Task: estimate the r2SCAN+U result for BaFe2TiO6 in R3m.
Answer: density 5.31 g/cm³ and energy above competing phases 76 meV/atom

Q: What does r2SCAN+rVV10 give for AlCu4P2 in P3m1?
A: The density is 5.70 g/cm³, the energy above competing phases is 275 meV/atom, the cohesive energy is 3.89 eV/atom and the states at Fermi level is 0.23 per eV per atom.